Calculated properties

epsilon-FeSi-type nickel monosilicide, +2.4% uniaxial strain along [111] by MACE-MPA-0 (machine-learned potential) => strain energy 3.441 meV per atom, uniaxial tensile stress (negative in compression) 4.021 GPa
B1 lanthanum monoantimonide, +1% biaxial strain in the (001) plane by vdW-DF2 => strain energy 2.814 meV per atom, avg. in-plane stress (+ = tension) 1.092 GPa